Computed values

- Ca3SnTe4 (P4/mmm): r2SCAN+rVV10 average volume per atom 32 A^3/atom